* sapphire (aluminum oxide), carbon–copper complex (C_{O}–Cu_{i}), spin-1/2 center with charge 0 and roughly C1 symmetry: HSE06 total aluminum spin population 0.05 electrons, total carbon spin population 0.33 electrons, total copper spin population 0.41 electrons, total oxygen spin population 0.21 electrons
* aluminum nitride (AlN), calcium–titanium complex (Ca_{Al}–Ti_{Al}), charge state -1, total spin 1/2, point group approx. Cs: PBEsol on HSE06 geometries total aluminum spin population 0.09 electrons, total calcium spin population 0.01 electrons, total nitrogen spin population 0.11 electrons, total titanium spin population 0.79 electrons